{"formula": "monoclinic Ba2GeP2", "sg": "P21/c, no. 14", "xc": "HSE", "theoretical E_gap [eV]": 0.95}
{"formula": "α-LiNH2", "sg": "I-4", "xc": "HSE", "theoretical direct gap Eg^dir [eV]": 5.14}
{"formula": "tetragonal Rb2BaPt2(CN)8", "sg": "P4/mmm, no. 123", "xc": "r²SCAN", "theoretical E_gap [eV]": 2.03}
{"formula": "sylvanite (AgAuTe4)", "xc": "r²SCAN+rVV10", "remark": "only rough, in a semimetal", "ωp,mid/ωp,max (principal values)": 0.97}